Computed values

compound & space group & method & ΔE$_f$ [eV per atom] \\
\hline
B$_4$AlPSb$_4$ & R3m & DFT-HSE06 & 0.29 \\